compound  symmetry  system  functional  remark  result
zinc-blende InAs  F-43m  vacancy on As's site, charge state +3  r²SCAN + T-matrix  not checked against measurements; the defect's scattering is probably a little low; a charged defect's resonance can depend on the cell's size; the host's gap nearly or wholly closes in this functional; a lower structure may have been missed; this charge state may not be the stable one  lowest phonon resonance frequency (sharp or broad resonance) in the scattering phase shifts 1.5 THz
Co  Fm-3m  in tension along [111], other stresses relaxed  DFT (PBEsol)  -  lowest phonon frequency at 7.5% tensile strain (small-supercell wavevectors, translational modes excluded, negative if imaginary) 1.94 THz; lowest phonon frequency at 10% tensile strain (small-supercell wavevectors, translational modes excluded, negative if imaginary) 0.59 THz